CrBa₂O₄ (space group P2₁/c, monoclinic), (110) facet | r²SCAN | specific surface energy: 0.72 J/m^2